crystal & symmetry & system & theory & remark & result \\
\hline
gaseous VH(NHMe)3⁻ & - & triplet, anion of: hydridotris(methylamido)vanadium & PBE0-D3(BJ)//ωB97X-D3(BJ) & the singlet is spin-contaminated, so the true gap is probably about twice this & electronic energy of the singlet relative to the triplet 0.52 eV \\
clean 2×1-reconstructed Si(001) surface & - & band of the wag of SiH2 bonded to Cl and Ge (one mode per cell) at the reacting site after the step SiH3Cl(g) → SiH2Cl* + H* (at neighbouring atoms of two dimers in one row (bare Si and bare Ge)), A$_{cell}$ = 2.4 nm² & rev-vdW-DF2 & the product may have lower forms & harmonic wavenumber 755 cm-1 \\
heavily Pb-doped 4H-SiC (P6_3mc) with 6.25% substitution on the C sublattice (3.0×10²¹ cm⁻³) & - & neutral dopants periodically arranged on hexagonal sites (4 Si neighbors, symmetry 3m), undoped lattice constants from r2SCAN, SOC omitted & HSE06 on r2SCAN geometries & not checked against measurements; the structure may be peculiar to so small a cell; another form is close in energy, and other methods may prefer it; a negative gap means that bands overlap; the doped cell is a semimetal & calculated gap between the doped cell's filled and empty bands (at the sampled k-points) -0.803 eV \\
defective rutile TiO$_{2}$ with 4 Ti substituted by Sb and 1 additional Ti atom removed in a cell of 12 formula units & - & lowest arrangement found, stress-free, space group Pmm2, the ideal rutile cell's axes a ≤ b & DFT-PBEsol & the same calculation in PBEsol on the r2SCAN+rVV10 structure missed its lab check; the rutile cell can't hold a distortion that may lower it; its symmetry isn't settled & optical permittivity along a 5.70; optical permittivity along b 5.70; optical permittivity along c 6.43 \\
germanium vacancy close to the interface between SiO$_{2}$ and Si$_{0.75}$Ge$_{0.25}$(110) strained to the Si lattice constant & - & interface 2, 2.6 Å into Si$_{0.75}$Ge$_{0.25}$, 4×Si coordination & DFT (r2SCAN) & one site in one model; one charge is only metastable; the same calculation in HSE06 missed its lab check & transition level above valence band of Si0.75Ge0.25 (-1/-2) 0.74 eV \\
HfZrO$_{4}$ & Pc & tungsten–vacancy defect pair (W$_{Hf}$–V$_{Hf}$), polar orthorhombic phase, Hf and Zr in alternate (001) planes, charge -1, spin 1/2, about C1 symmetry, nucleus: Hf with 7 O at 2.02 to 2.26 Å, 2.12 Å from the atom with the most spin & hybrid DFT (HSE06) & this charge is never the stable one; the isotropic part lacks core polarization & isotropic ¹⁷⁷Hf hyperfine coupling a -21.3 MHz; axial ¹⁷⁷Hf hyperfine coupling b (A∥ = a + 2b) 0.80 MHz \\
a free-standing (010) film of 6 cation layers cut from polar orthorhombic (Pca21) Hf0.5Zr0.5O2 & - & polar axis c, Hf and Zr in alternate planes, 2×1 cell, bare, doped with 1 Si for Hf per 53 Å² cell, dopants in the second cation layer & r2SCAN on r2SCAN+rVV10 geometries & the same calculation in r2SCAN+rVV10 missed its lab check & segregation energy from the film's middle (negative if favorable) -0.913 eV per Si \\
c-CCH(O)CH$_{2}$CH$_{2}$CCHCHCH$_{2}$/Rh(100) & - & - & r2SCAN+rVV10//rev-vdW-DF2 & the same calculation in rev-vdW-DF2 missed its lab check & formation energy (against H2O(g), CH4(g) and H2(g)) 7.07 eV \\
a-Al$_{2}$O$_{3}$ (7.2 F/nm²) & - & surface Al atom (bonded to F and 2 O, and to C of the adsorbate; 1.0 Å below the adsorbate-free surface's top heavy atom) beside intact adsorbed MgCp2, coverage = 0.90/nm2 & r2SCAN+rVV10 & one small patch, and a learned potential made the glass; the surface is metastable, as it has a lower form; partly dissociated, with a bond stretched by over 18%; a bond of the surface opens & bond length Al-F 1.72 Å; shortest bond length Al-O 1.74 Å; longest bond length Al-O 1.78 Å; bond length Al-C (to the adsorbate) 2.03 Å \\
AlP & F$\bar{4}$3m & tensile axis ∥ [111], all other σ$_{ij}$ = 0 & HSE06 on r2SCAN geometries & the same calculation in r2SCAN missed its lab check & ideal tensile strength (estimated at r2SCAN's peak strain) 18.4 GPa \\
gas-phase PtF$_{6}$···In(CH$_{3}$)$_{3}$ adduct formed prior to ligand exchange to Pt(CH$_{3}$)F$_{5}$ and In(CH$_{3}$)$_{2}$F & - & on the triplet surface & PW6B95-D3(BJ)//ωB97X-D3(BJ) & not checked against measurements; strong spin-orbit coupling is left out & enthalpy at 298 K relative to the separated reactants -399.1 kJ/mol \\
solid Co2(C11H28Si4)(CO)6 (C11H28Si4 has SMILES C#C[Si]([Si](C)(C)C)([Si](C)(C)C)[Si](C)(C)C) & - & 8-formula-unit primitive cell of the Pbca molecular solid & r2SCAN-D4//rev-vdW-DF2 & the same calculation in rev-vdW-DF2 missed its lab check on differences between like compounds & static sublimation energy (no vibrations) 112.8 kJ/mol; sublimation enthalpy at 298 K (estimated as the static energy minus 2RT) 107.8 kJ/mol; D4 dispersion part of the static sublimation energy 82.6 kJ/mol \\
monoclinic ZrO$_{2}$ & - & lanthanum–vacancy defect pair (La$_{Zr}$–V$_{O}$), energetically preferred configuration in each charge state & hybrid DFT (HSE06) & the supercell may bias an open shell's anisotropy; not checked against measurements & transition level above the valence band top at a hydrostatic volume change of -1.5% (0/-1) 4.594 eV; transition level above the valence band top at a hydrostatic volume change of +1.5% (0/-1) 4.541 eV; transition level above the valence band top at -2% biaxial strain in the (001) plane (0/-1) 4.713 eV; transition level above the valence band top at +2% biaxial strain in the (001) plane (0/-1) 4.468 eV; transition level above the valence band top at -1% strain under uniaxial stress along [100] (0/-1) 4.598 eV; transition level above the valence band top at +1% strain under uniaxial stress along [100] (0/-1) 4.524 eV \\
clean (001)-oriented monoclinic HfO$_{2}$ surface & - & surface Hf atom (bonded to 6 O; 0.8 Å below the adsorbate-free surface's top heavy atom) beside intact adsorbed H2O2, coverage = 0.95/nm2 & r2SCAN ΔSCF on r2SCAN+rVV10 geometries & its lab check passed, but had no case like this; the surface is metastable, as it has a lower form; at best metastable, as a reacted form is lower; a bond of the surface opens; less sure for a transition metal in a compound & core-level Hf 4f7/2 binding-energy shift (relative to the substrate's own line) -0.09 eV; initial-state part of the Hf 4f7/2 shift (relative to the substrate's own line) -0.25 eV; final-state (screening) part of the Hf 4f7/2 shift (relative to the substrate's own line) 0.16 eV \\
Ru(0001) with 1 ML of H in fcc sites & - & intact adsorbed benzotriazole, coverage = 0.99/nm2 & r2SCAN on r2SCAN+rVV10 geometries & - & work function with the adsorbate 4.82 eV \\
AlCp adsorbed on Al/Cu-terminated η2-CuAl(001) (axes b < c < a) & - & - & rev-vdW-DF2 & this method missed its lab check & formation energy (against AlCp(g)) -1.30 eV; formation energy (against Al(s), CH4(g) and H2(g)) 5.43 eV \\